{"formula": "reaction Ru(EtCp)(dmpd)* → Ru(dmpd)* + (EtCp)* on Ru(0001) precovered with 7.5 NH per nm²", "case": "1.59 nm² cell, dmpd: 2,4-dimethylpentadienyl", "xc": "RPBE//rev-vdW-DF2", "remark": "the layer has a lower arrangement that the search missed; DFT didn't follow the whole path; the reactant is unbound in this method, so this means little", "Ea from the adsorbed reactant [eV]": 2.59}